[r2SCAN with a full core hole] a-InGaZnO4 cooled at a rate of 270 × 10¹² K/s, O atom (neighbours Ga at 1.83 Å (which has 4 O), Ga at 1.87 Å (4 O), In at 2.16 Å (5 O); 2.41 Å from the defect) at an O vacancy (charge +2; the missing O was bonded to 3 In and 1 Ga; nearest metals In at 2.2 Å, In at 2.3 Å, Ga at 2.3 Å, In at 2.7 Å and In at 3.4 Å) (remark: such values missed their lab check; a learned potential made the glass; the structure isn't a minimum in HSE06): O K-edge absorption onset shift relative to the same atom without the defect = 0.30 eV, defect-induced shift of the same atom's O K-edge absorption centroid = -0.14 eV